## gas-phase reaction Sn(hmds)2 + HF → SnF(hmds) + SiMe3(NHSiMe3), hmds: bis(trimethylsilyl)amido
transition-state theory on ωB97M-V//PBE0-D3(BJ) results
remark: not checked against measurements; the reactants first form a complex; the barrier from the reactants' complex may be much higher
log10 of the rate per molecule in s⁻¹ under 100 Pa of the co-reactant (200 °C): 6.0
log10 of the rate per molecule in s⁻¹ under 100 Pa of the co-reactant (300 °C): 5.3
log10 of the rate per molecule in s⁻¹ under 100 Pa of the co-reactant (400 °C): 4.9

## gas-phase reaction MoCl6 + NH3 → MoCl5(NH2) + HCl
transition-state theory on CCSD(T)//PBE0-D3(BJ) results
remark: not checked against measurements; the barrier from the reactants' complex may be much higher
log10 of the rate per molecule in s⁻¹ under 100 Pa of the co-reactant (200 °C): -2.5
log10 of the rate per molecule in s⁻¹ under 100 Pa of the co-reactant (300 °C): -1.5
log10 of the rate per molecule in s⁻¹ under 100 Pa of the co-reactant (400 °C): -0.7

## the gas-phase reaction TaI5 + H2S → TaI4(SH) + HI
transition-state theory on ωB97M(2)//PBE0-D3(BJ) results
remark: not checked against measurements; the barrier from the reactants' complex may be much higher
log10 of the rate per molecule in s⁻¹ under 100 Pa of the co-reactant (200 °C): -0.9
log10 of the rate per molecule in s⁻¹ under 100 Pa of the co-reactant (300 °C): -0.3
log10 of the rate per molecule in s⁻¹ under 100 Pa of the co-reactant (400 °C): 0.1

## gas-phase reaction SbH3 + NH3 → SbH2(NH2) + H2
transition-state theory on PBE0-D3(BJ) results
remark: not checked against measurements; the barrier from the reactants' complex may be much higher
log10 of the rate per molecule in s⁻¹ under 100 Pa of the co-reactant (200 °C): -15.6
log10 of the rate per molecule in s⁻¹ under 100 Pa of the co-reactant (300 °C): -12.3
log10 of the rate per molecule in s⁻¹ under 100 Pa of the co-reactant (400 °C): -9.9

## gas-phase reaction Ru(EtCp)(dmpd) + HF → Ru(EtCp)F + Hdmpd, dmpd: 2,4-dimethylpentadienyl
transition-state theory on r²SCAN-D4//PBE0-D3(BJ) results
remark: not checked against measurements; the saddle lies below the separated products; the barrier from the reactants' complex may be much higher
log10 of the rate per molecule in s⁻¹ under 100 Pa of the co-reactant (200 °C): -6.0
log10 of the rate per molecule in s⁻¹ under 100 Pa of the co-reactant (300 °C): -3.1
log10 of the rate per molecule in s⁻¹ under 100 Pa of the co-reactant (400 °C): -1.0

## gas-phase reaction Hf(MeCp)2Me(OMe) + NH3 → Hf(MeCp)2(NH2)(OMe) + CH4
transition-state theory on ωB97M(2)//PBE0-D3(BJ) results
remark: not checked against measurements; the barrier from the reactants' complex may be much higher
log10 of the rate per molecule in s⁻¹ under 100 Pa of the co-reactant (200 °C): -9.8
log10 of the rate per molecule in s⁻¹ under 100 Pa of the co-reactant (300 °C): -7.7
log10 of the rate per molecule in s⁻¹ under 100 Pa of the co-reactant (400 °C): -6.2

## the gas-phase reaction SiI4 + HF → SiFI3 + HI
transition-state theory on CCSD(T)//PBE0-D3(BJ) results
remark: not checked against measurements; the barrier from the reactants' complex may be much higher
log10 of the rate per molecule in s⁻¹ under 100 Pa of the co-reactant (200 °C): -10.9
log10 of the rate per molecule in s⁻¹ under 100 Pa of the co-reactant (300 °C): -8.3
log10 of the rate per molecule in s⁻¹ under 100 Pa of the co-reactant (400 °C): -6.5

## gas-phase reaction SiH2Br2 + H2O → SiH2Br(OH) + HBr
transition-state theory on ωB97M-V//PBE0-D3(BJ) results
remark: not checked against measurements; the barrier from the reactants' complex may be much higher
log10 of the rate per molecule in s⁻¹ under 100 Pa of the co-reactant (200 °C): -2.7
log10 of the rate per molecule in s⁻¹ under 100 Pa of the co-reactant (300 °C): -1.8
log10 of the rate per molecule in s⁻¹ under 100 Pa of the co-reactant (400 °C): -1.1